r2SCAN meta-GGA run on CaSeO4 [Cmcm, orthorhombic] finished: E_form = -1.81 eV per atom; vs lab value: CaSeO4 (phase not stated): formation enthalpy -265.25 kcal/mol (298 K)